amorphous 5:1:3 indium-gallium-zinc oxide, O atom (bonded to 2 In, 1 Ga and 1 Zn; 3.04 Å from the defect) at an O vacancy (charge 0; the missing O was bonded to 2 In and 1 Zn; nearest metals In at 1.4 Å, In at 2.1 Å, Zn at 2.2 Å, In at 3.2 Å and Zn at 3.3 Å) by HSE06 on r2SCAN geometries (remark: such values missed their lab check; a learned potential made the glass) => quadrupole coupling C_Q of ¹⁷O 2.12 MHz
a-Al2O3 with OH coverage of 7.2 nm⁻², C atom (in C2H2; bonded to H and C, and to Al of the surface) of reacted C2H2 (turned into C2H3O (with OH from the slab, on Al)), at a coverage of 0.90/nm² by r2SCAN ΔSCF on r2SCAN+rVV10 geometries (remark: one small patch, and a learned potential made the glass; the surface is metastable, as it has a lower form; other products may be lower) => core-level C 1s binding energy (from the vacuum level of the adsorbate-free surface, calibrated to one measured line) 288.08 eV
2-atom nickel cluster supported on monolayer SnS2 in the 1T phase, lowest-energy isomer located, incl. any surface reaction by rev-vdW-DF2 (remark: the same calculation in r2SCAN+rVV10 missed its lab check; an atom lies within the surface; it reacts with the surface, and a lower structure may well be missing) => binding energy per atom against isolated adatoms (positive if bound) -0.19 eV, energy per atom relative to the bulk metal 0.41 eV
diffusion of the Sc self-interstitial along the coincidence interface of Al3Sc(111) with N-terminated TiN(111), matched at 1:4 surface cells, rotated by 0°, TiN strained by -3.4% and -3.4% by RPBE (remark: the same calculation in r2SCAN missed its lab check; an idealized interface; the defect's lowest form includes an antisite, and might come apart; a path might leave an antisite behind) => migration barrier (along [10-1]) 2.40 eV, migration barrier (along [-12-1]) 2.40 eV, migration barrier in the easiest direction minus the bulk's 1.61 eV, migration barrier in the easiest direction minus the bulk's, plus the segregation energy -0.24 eV
gas-phase dissociation SiCl3(dmae)⁻ → SiCl2(dmae)⁻ (as loosely held pieces) + Cl, dmae: 2-dimethylaminoethoxo by ωB97M-V//ωB97X-D3(BJ) (remark: not checked against measurements) => dissociation energy at 0 K 2.55 eV
diamond cubic elemental silicon, interstitial Au atom, total spin moment of 0 μB in the +1 charge state and 1 μB in the 0 charge state by DFT-HSE06 (remark: one charge is never the lowest (negative U)) => transition level above valence band (+1/0) 0.96 eV, transition level below conduction band (+1/0) 0.18 eV
loss of F⁻ from BF(OH)2 on gas-phase electron attachment to leave neutral B(OH)2 by r2SCAN-D4//ωB97X-D3(BJ) (remark: not checked against measurements) => thermochemical threshold energy at 0 K 3.76 eV
amorphous ternary oxide containing gallium and zinc in a mole ratio of 5 to 1, Ga atom (bonded to 5 O at 1.84 to 2.02 Å), pristine, quenched model 1 by DFT-r2SCAN (remark: such values missed their lab check; a learned potential made the glass) => quadrupole coupling C_Q of ⁷¹Ga -11.9 MHz, field-gradient asymmetry η 0.62
the gas-phase dissociative ionization e⁻ + BMeI → BI⁺ + CH3 + 2 e⁻ by PBE0-D3(BJ)//ωB97X-D3(BJ) (remark: not checked against measurements) => thermochemical threshold energy at 0 K 12.29 eV
amorphous Ga-Zn oxide (Ga:Zn = 1:2), O atom (bonded to 2 Ga and 1 Zn; 2.86 Å from the defect) at an O vacancy (charge +2; the missing O was bonded to 1 Ga and 3 Zn; nearest metals Ga at 2.1 Å, Zn at 2.2 Å, Zn at 2.4 Å, Zn at 3.1 Å and Zn at 3.1 Å) by LAK on r2SCAN geometries (remark: such values missed their lab check; a learned potential made the glass) => quadrupole coupling C_Q of ¹⁷O 5.25 MHz
the aqueous cleavage of the Si-Ge bond of Si(GeH3)(OH)2-GeH3 (a cluster model of SiGe) by HF with acetic acid, 3 further explicit waters, etchant at 1 mol/L, its parts already together, associative path by ωB97M-V/SMD//B3LYP-D4 (remark: this method missed its lab check) => electronic energy of the reactant complex relative to the separated reactants -48.2 kJ/mol, electronic energy of the first transition state relative to the separated reactants (Si-F forms and H transfer) -20.5 kJ/mol, electronic energy of the first intermediate relative to the separated reactants (adduct) -31.2 kJ/mol, electronic energy of the second transition state relative to the separated reactants (Si-Ge breaks) -13.8 kJ/mol, electronic energy of the second intermediate relative to the separated reactants (with the bond broken and a new group on the center) -28.0 kJ/mol, electronic energy of the third transition state relative to the separated reactants (2 H transfers) -11.0 kJ/mol
dissociative attachment of a free electron to GeCl2(NH2)2 (gas phase, products GeCl(NH2)2⁻ and Cl) by CCSD(T)//ωB97X-D3(BJ) (remark: not checked against measurements) => thermochemical threshold energy at 0 K 1.68 eV
the aqueous cleavage of the Si-N bond of Si(NH2)2(OH)-NH2 (a cluster model of silicon nitride) by HF2⁻, 3 further explicit waters, etchant at 1 mol/L, an alternative to the lowest path found, associative path by ωB97M-V/C-PCM//B3LYP-D4 (remark: this method missed its lab check; ωB97M-V's Si-N barriers are far below those from measured etch rates) => Gibbs energy barrier at 25 °C (largest rise from the reactants or any minimum reached first) 46.0 kJ/mol
gas-phase reaction AlMe3(thf) → AlMe3 + THF, thf: tetrahydrofuran by ωB97M-V//PBE0-D3(BJ) (remark: this method missed its lab check) => bond dissociation enthalpy at 298 K 95.4 kJ/mol, Gibbs energy of reaction at 298 K and 1 bar 45 kJ/mol, Gibbs energy of reaction at 500 K and 1 bar 11 kJ/mol, Gibbs energy of reaction at 700 K and 1 bar -21 kJ/mol
splitting of adsorbed O2 into 2 adsorbed oxygen atoms on the ruthenium (0001) surface bearing 1.9 acetylacetonate groups per square nanometer, 1.59 nm² cell, acac: acetylacetonate by r2SCAN+rVV10//rev-vdW-DF2 (remark: not checked against measurements; an adsorbed state may be short-lived) => reaction energy (each species adsorbed separately) -3.53 eV
HfO2 on GaAs(110), O atom (bonded to 3 Hf at 2.06 to 2.10 Å; 4.2 Å into the amorphous HfO2 from the interface) in a stack by HSE06 ΔSCF (remark: atoms' shifts narrowly missed their lab check; one small model of the interface) => core-level O 1s binding-energy shift (relative to the mean line inside the amorphous HfO2) 0.39 eV
decomposition of surface-bound CH3Cl to surface-bound CH3 and chlorine adatom on Ni(111) by harmonic transition-state theory on RPBE//rev-vdW-DF2 => log10 of the backward rate constant in s⁻¹ (300 °C, per site at unit coverages) 0.2, log10 of the reaction probability per collision from the gas (300 °C) -7.9
zinc-blende AlP (F-43m), Ti on Al's site, charge +1, no free-carrier scattering, 1e20 defects/cm³ by HSE06 (partly with r2SCAN force constants) + T-matrix and Boltzmann transport (remark: the same calculation in r2SCAN missed its lab check on dopants that give free carriers) => mean phonon-defect scattering rate from the mass change alone (1 THz) 0.021 ns⁻¹, mean phonon-defect scattering rate from the mass change alone (1.5 THz) 0.13 ns⁻¹, mean phonon-defect scattering rate from the mass change alone (2 THz) 0.53 ns⁻¹, mean phonon-defect scattering rate from the mass change alone (3 THz) 7.3 ns⁻¹, mean phonon-defect scattering rate from the mass change alone (4 THz) 28 ns⁻¹, mean phonon-defect scattering rate from the mass change alone (6 THz) 18 ns⁻¹
cubic PtAl (P213, No. 198), Al_Pt-V_Pt pair by DFT-PBEsol (remark: the same calculation in r2SCAN missed its lab check on diffusion in compounds) => migration barrier 2.49 eV, activation energy of diffusion, formation plus migration (stoichiometric crystal at 300 °C) 6.23 eV
tetragonal NbAs (niobium monoarsenide) (I41md, No. 109), suspended (112)-oriented film, 0.68 nm in thickness,, 6 atomic planes, top and bottom surfaces differ, upper one terminated by Nb by DFT-r2SCAN (remark: magnetic here, unlike the bulk, perhaps spuriously) => relaxed interlayer spacing (layers 1 and 2 from the top, negative as they have swapped) -0.045 Å, relaxed interlayer spacing (layers 2 and 3 from the top) 2.073 Å, relaxed interlayer spacing (layers 3 and 4 from the top) 0.451 Å
B-substituted AlN in the rocksalt structure (B cation-site fraction 16.7%), zero pressure, one Al40B8N48 SQS by DFT-PBEsol (remark: the same calculation in r2SCAN+rVV10 missed its lab check) => energy relative to the wurtzite phase 338.5 meV per formula unit
the gas-phase dissociative ionization e⁻ + GaH2(OSiMe3) → GaH(OSiMe3)⁺ (rearranged) + H + 2 e⁻ by CCSD(T)//ωB97X-D3(BJ) (remark: not checked against measurements) => thermochemical threshold energy at 0 K 10.21 eV
the gas-phase dissociative ionization e⁻ + SiMe3(Me-amd) → SiMe2(Me-amd)⁺ + CH3 + 2 e⁻, Me-amd: N,N'-dimethylacetamidinato by ωB97M-V//ωB97X-D3(BJ) (remark: not checked against measurements) => thermochemical threshold energy at 0 K 7.58 eV
SiO2(101) surface in the α-cristobalite phase with a silanol number of 4.9 OH/nm² (single silanols), etch step (*O)2SiF2 + NH3(g) → (*O)SiF2(NH2) + *OH (NH3 breaking the Si-O back bond; once the site has reacted with 1 HF), supercell cross-section 1.63 nm² by HSE06-D3(BJ)//r2SCAN+rVV10 with a ωB97M-V cluster correction (remark: r2SCAN+rVV10 missed its lab check on barriers) => activation barrier (from the adsorbed state) 1.57 eV, transition-state energy (relative to the separated reactants) 0.89 eV, reverse barrier 0.62 eV